Simulation summary

AgIn5Te8 (space group #111), antimony atom occupying a tellurium lattice site (Sb_{Te}) (next to 1 Ag and 2 In), 1/16 substitution; LDA (remark: doubtful: it includes the strain energy of another functional's geometry); ΔE_sub: 0.87 eV
La2ScTiO6(010) surface (space group #14), 11.3 Å thick; HSE06; calculated E_gap: 2.00 eV
BaAu3Ge, (100) film, about 12 Å thick (on the ordered crystal's own axes); HSE06; near-Fermi-level density of states (DOS, window half-width ≈ 0.2 eV): 0.350 states/eV per atom
MgCuAs (space group #156), neutral arsenic vacancy (V_{As}) (next to 6 Cu and 1 Mg), supercell size: 54 atoms; r2SCAN; average outward displacement of the defect's nearest neighbors: -0.366 Å; largest host-atom relaxation distance: 0.972 Å
ordered Hf0.5Ti0.5Ge2 (space group #12), zirconium atom occupying a titanium lattice site (Zr_{Ti}), 1/6 substitution; PBEsol; near-Fermi-level density of states (DOS, window half-width ≈ 0.4 eV): 0.582 states/eV per atom
LaScTl2Se4 (space group #10), neutral selenium vacancy (V_{Se}) (next to 1 La, 2 Sc and 3 Tl), vs. pure elements, 32 atoms/cell; PBEsol; defect formation enthalpy ΔHf: 3.35 eV
TaW2Mo8(110) surface (space group #12), 8.3 Å thick; HSE06; work function: 4.11 eV
SrCa8Pd6(0001) surface (space group #148), 12.0 Å thick; rev-vdW-DF2 (remark: doubtful: it includes the strain energy of another functional's geometry); specific surface energy: 0.58 J m-2